## tungsten carbide (WC) (P-6m2), freestanding 1.75-nm-thick (11-20)-oriented thin film, 12 ML thick
r2SCAN meta-GGA results
remark: magnetic here, unlike the bulk, perhaps spuriously
relaxed interlayer distance between layers 1 and 2 from the top: 1.318 Å
relaxed interlayer distance between layers 2 and 3 from the top: 1.473 Å
relaxed interlayer distance between layers 3 and 4 from the top: 1.451 Å

## •Ge≡Ge3 defect near the SiO2/Ge(001) interface, 0.7 Å into the Ge from interface 1, total charge +1, reaction: Ge-H + H on an anion → bare Ge + H2
HISS results
remark: one path at one site in one model; the reactants have a lower arrangement; not checked against measurements
ΔE‡ (forward): 0.78 eV
E_FS − E_IS: 0.39 eV

## splitting of chemisorbed SiBrI into adsorbed SiBr and an iodine adatom on Si-terminated WSi2(112) with the tetragonal structure
RPBE//rev-vdW-DF2 results
remark: not checked against measurements
reaction energy E_rxn, non-interacting separate adsorbates: -0.44 eV

## zirconium trialuminide (Al3Zr) (I4/mmm), point defect Mg_Zr, Al3Zr-type structure
LAK + defect scattering theory results
remark: not checked against measurements
Tr(Δρ_0)/(3c) (c → 0): 31.3 μΩ cm per at.%